Simulation summary

* tantalum niobium chromium carbide (Ta₃Nb₂CrC₆) (space group P3m1): optB86b-vdW net spin moment 0.13 μB per atom
* BaIrGeO₆ (space group P312), (0001) plane strained biaxially by +2%, remaining dimensions unchanged: vdW-DF-C09 net spin moment 0.17 μB per atom
* Pd₃PtNi₆ intermetallic (space group Pm), 18% unlike-species pairs, Pm ordering: PBEsol mean density of states in a window of roughly ±0.4 eV centred on E_F 1.470 states/eV per atom, spin polarization near E_F -57.16 %, highest spin moment of any atom 0.789 Bohr magnetons, E_rel (reference: Pm ordering, 54% unlike pairs) -10.39 meV atom⁻¹
* Zn3HgSe2Te2 (space group Amm2): r2SCAN optical absorption threshold at 10 per micron 2.288 eV, reflectance R at λ = 589 nm 28.11 %, n at 589 nm 3.221, Im(ñ) at 589 nm 0.323, n at 193 nm 1.928, Im(ñ) at 193 nm 2.075
* K₂ZrF₄Br₂ (space group I4/mmm): r2SCAN G_H 6.24 GPa, Hill-averaged Young's modulus 16.90 GPa, Poisson's ratio (Hill) 0.353, polycrystalline longitudinal sound velocity 2.988 km/s, isotropic aggregate V_S 1.424 km/s
* sodium manganese bismuth oxide (Na₃Mn₂BiO₆) (space group C2): SevenNet-0 (machine-learned potential) G_H 38.83 GPa, Hill-averaged Young's modulus 99.56 GPa, Poisson's ratio (Hill) 0.282, polycrystalline longitudinal sound velocity 4.933 km/s, isotropic aggregate V_S 2.718 km/s, elastic Debye temperature θ_D 386.2 K
* calcium tungsten oxide (Ca₃W₂O₇) (space group I4/mmm): HSE06 calculated band gap 0.00 eV
* Sn3HfSSe7 (space group Cm): optB88-vdW (remark: doubtful: the gap is so narrow that the bands may be crossed or inverted) calculated band gap 0.06 eV
* Ti₄FeCu₃ intermetallic (space group P4/mmm): LDA net spin moment 0.13 μB per atom
* lead chromium sulfide (PbCrS₂) (space group P4/nmm): LDA heat of formation -0.41 eV per atom
* Ti₃Mo₅ intermetallic (space group Imm2): PBEsol (remark: without LO-TO splitting) maximum zone-center phonon frequency (no LO-TO splitting) 287 cm⁻¹
* Co₃CuMg₂ intermetallic (space group P3m1), at 4.5 GPa: PBEsol lattice parameter a 2.620 angstrom, unit-cell edge length c 12.44 angstrom, density 6.491 g/cm³, average nearest-neighbor distance 2.488 angstrom, average distance from the Mg site to its 12 nearest neighbors 2.630 angstrom
* TaWAl₁₀ intermetallic (space group P312): HSE06 heat of formation -0.21 eV per atom
* CoCu₂In₄ intermetallic (space group R-3m): r2SCAN calculated band gap 0.00 eV
* MgScAl₆ intermetallic (space group P4/mmm), -1% equibiaxial strain in (001): revTPSS volume 16.9 Å³ per atom
* Re₇Fe intermetallic (space group Fm-3m), in the Mn₇Fe lattice: HSE06 calculated band gap 0.00 eV